Computed values

[r2SCAN with HSE06 band edges] cubic carbon (Fd-3m), point defect H_C, chemical potentials referenced to the elemental phases (remark: not checked against measurements): formation energy for EF in the middle of the band gap = 5.17 eV, preferred defect charge q with the electron chemical potential at mid-gap = -1 e
[HSE06 hybrid DFT] ferroelectric orthorhombic hafnium(IV) oxide, point defect N_i, chemical potentials referenced to the elemental phases (remark: a lower state may be missing; not checked against measurements): formation energy for EF in the middle of the band gap = 4.52 eV, preferred defect charge q with the electron chemical potential at mid-gap = -1 e, formation energy E_f of the defect with charge +3 for a Fermi level at the top of the valence band = -0.24 eV, formation energy E_f of the defect with charge +2 for a Fermi level at the top of the valence band = 1.20 eV, formation energy E_f of the defect with charge +1 for a Fermi level at the top of the valence band = 2.65 eV, formation energy E_f of the defect with charge 0 for a Fermi level at the top of the valence band = 4.87 eV
[r2SCAN+rVV10 with HSE06 band edges] t-tellurium, point defect Cr_i, chemical potentials referenced to the elemental phases (remark: an unsure finite-size correction; a lower state may be missing; not checked against measurements): formation energy for EF in the middle of the band gap = 0.61 eV, preferred defect charge q with the electron chemical potential at mid-gap = 1 e
[rev-vdW-DF2 with HSE06 band edges] rhombohedral IGZO (R3m), point defect N_O, Wyckoff site 3a, coordination number 3 with Ga ligands, mean distance 1.91 Å, each chemical potential equal to the energy per atom of the pure element (remark: not checked against measurements): formation energy for EF in the middle of the band gap = 4.25 eV, preferred defect charge q with the electron chemical potential at mid-gap = 0.00 e